{"formula": "gas-phase DI process e⁻ + WF₅(SH) → 2e⁻ + WF₅⁺ + SH", "xc": "r2SCAN-D4//ωB97X-D3(BJ)", "remark": "not checked against measurements", "thermodynamic threshold (T = 0 K) [eV]": 11.37}
{"formula": "N/Ti-terminated TiN(100) with adsorbed Ti(HF)NF", "xc": "r2SCAN+rVV10//rev-vdW-DF2", "remark": "the same calculation in rev-vdW-DF2 missed its lab check; some starts fell apart, so it may be short-lived", "formation energy ΔE_f with respect to solid titanium and gaseous HF, NH₃ and H₂ [eV]": -2.65}
{"formula": "gas-phase reaction SiMe3(NEt2) + HF → SiMe2F(NEt2) + CH4", "xc": "ωB97M(2)//PBE0-D3(BJ)", "remark": "not checked against measurements; the barrier from the reactants' complex may be much higher", "enthalpy of activation, ΔH‡, at T = 298 K for a single step, with separated reactants as the zero of enthalpy [kJ/mol]": 134.9}
{"formula": "three-reactant thermal ALD of molybdenum on the Mo(110) facet, with a MoF₆ dose, then a CH₃CH₂I dose, then a H₂ dose", "case": "doses: 10 Pa for 2 s then 100 Pa for 10 s then 100 Pa for 10 s, with 5 s purges", "xc": "a mean-field microkinetic model on RPBE//rev-vdW-DF2 (worse than guessing on published processes)", "remark": "this model missed its lab check; no growth of Mo; that may be false, as this functional puts deposition too far uphill", "net Mo deposition per ALD cycle at 100 °C [atoms/nm²]": 0.00, "net Mo deposition per ALD cycle at 200 °C [atoms/nm²]": 0.13}
{"formula": "the reaction Ru(dmbd)(CO)3* → Ru(CH3C(CH)C(CH2)CH3)(CO)3* + H* on Ru(10-15)", "case": "dmbd: 2,3-dimethylbutadiene", "xc": "harmonic transition-state theory on RPBE//rev-vdW-DF2", "remark": "it probably has a faster way to split", "base-10 logarithm of the forward reaction rate constant in s⁻¹ at 200 °C": -0.3, "base-10 logarithm of the forward reaction rate constant in s⁻¹ at 300 °C": 2.1, "base-10 logarithm of the forward reaction rate constant in s⁻¹ at 400 °C": 3.9, "log₁₀(k_−1/s⁻¹), reverse step, per site with θ = 1 for each reacting adsorbate, T = 300 °C": -13.9, "log10 of the probability of reaction per surface impingement from the gas at 300 °C": -6.6}
{"formula": "gaseous HfBr(NMe2)3", "case": "name: bromotris(dimethylamido)hafnium", "xc": "B2GP-PLYP-D3(BJ)//ωB97X-D3(BJ)", "remark": "not checked against measurements; the ion is at best metastable; a dipole-bound anion wouldn't show in this basis", "adiabatic electron affinity E_ea [eV]": -0.44}
{"formula": "scandium trialuminide (Al₃Sc)", "sg": "Pm3̄m, No. 221", "case": "Sc vacancy at the (111) antiphase boundary, with a shift of 1/2[1-10]", "xc": "r2SCAN (VASP)", "ΔV_rel at a site remote from the fault plane [Å^3]": -6.4}
{"formula": "the aqueous cleavage of the Si-N bond of Si(OH)2F-NHSiH3 (a cluster model of silicon nitride) by acid hydrolysis with H3O⁺", "case": "3 further explicit waters, etchant at 1 mol/L, associative path", "xc": "PBE0-D3(BJ)/SMD//B3LYP-D4", "remark": "this method missed its lab check; ωB97M-V's Si-N barriers are far below those from measured etch rates", "Gibbs energy of activation at 25 °C taken as the largest increase from the reactants or any preceding minimum [kJ/mol]": 51.1, "log₁₀(k_TST/s⁻¹) per bond (25 °C, [etchant] = 1 M)": 3.8}